Computed values

An H atom (of a hydroxyl; nearest O at 1.013 and 1.51 Å; its O has Ga at 1.89 Å (which has 5 O), In at 2.09 Å (5 O)) at an O vacancy holding two H (charge +2; as one H on metal and a hydroxyl; the missing O was bonded to 2 In and 1 Zn; nearest metals In at 2.0 Å, In at 2.3 Å, Zn at 2.7 Å, Ga at 3.4 Å and Ga at 3.6 Å) in amorphous InGaZnO4 was studied in HSE06 on r²SCAN geometries (remark: such values missed their lab check, which had only other elements; a learned potential made the glass; the structure isn't a minimum in HSE06), where its quadrupole coupling C_Q of ²H equals 0.159 MHz and its field-gradient asymmetry η equals 0.07.
Within LAK on r²SCAN geometries, an H atom (neighbours In at 1.90 Å (which has 6 O), In at 2.01 Å (5 O); nearest O at 2.45 and 2.62 Å) at interstitial H (charge -1; as H on metal; nearest metals In at 1.9 Å, In at 2.0 Å, Zn at 3.1 Å, Zn at 3.2 Å and In at 3.3 Å) in amorphous oxide with a metal composition of In:Ga:Zn = 2:1:2 (remark: such values missed their lab check, which had only other elements; a learned potential made the glass; the structure isn't a minimum in HSE06; usually not the lowest form at this charge) is found to have a quadrupole coupling C_Q of ²H of 0.037 MHz and a field-gradient asymmetry η of 0.68.